Simulation summary

rev-vdW-DF2 gives solid Zr(C11H20N3)(iPr-guan)(NMe2)2 (C11H20N3 has SMILES CC(C)(C)n1ccn(C(C)(C)C)c1=[N-]) (molecular crystal, space group P212121, 4 formula units per primitive cell, hypothetical packing copied from the Ti analogue) a mean Zr–N bond distance of 2.158 angstrom, a shortest H···H contact between neighboring molecules of 2.08 angstrom, a shortest non-bonded C...H distance between molecules of 2.74 angstrom and a shortest C···C contact between neighboring molecules of 3.38 angstrom.